First-principles data

When an In atom (bonded to 6 O; 3.71 Å from the defect) at interstitial H (charge -1; as a hydroxyl; nearest metals In at 2.7 Å, Zn at 2.7 Å, Zn at 2.7 Å, Ga at 2.9 Å and Zn at 3.0 Å) in non-crystalline In–Ga–Zn oxide with [In]:[Ga]:[Zn] = 2:1:2 is calculated with DFT-r2SCAN (remark: not checked against measurements; a learned potential made the glass; metals trap two of the electrons, and in HSE06 such forms are almost never as stable as charge +1; includes a lasting rearrangement of the glass; without the cell's charged background, about 0.2 eV higher per unit of positive charge; with the core hole its sign may differ), the initial-state In 1s binding-energy shift (relative to its element's mean in the defect-free film) is -0.06 eV and the initial-state In 1s binding-energy shift (relative to the same atom without the defect) is 0.04 eV.